First-principles data

| Crystal | Symmetry | Functional | Theoretical min. direct gap (G0W0, incl. SOC) [eV] | Theoretical G0W0+SOC direct–fundamental gap difference [eV] |
|---|---|---|---|---|
| BeSiSbP | Cc | G0W0 from r2SCAN (with r2SCAN's spin-orbit coupling added) | 1.48 | 0.05 |
| bixbyite In₂O₃ | Ia3̄ | G0W0 from r2SCAN (with r2SCAN's spin-orbit coupling added) | 2.85 | 0.00 |
| Ag₃Sn₂Si₃P₆ | I4̄3m | G0W0 from r2SCAN (with r2SCAN's spin-orbit coupling added) | 0.60 | 0.04 |
| ZnGaPS | R3m | G0W0 from r2SCAN (with r2SCAN's spin-orbit coupling added) | 3.02 | 0.02 |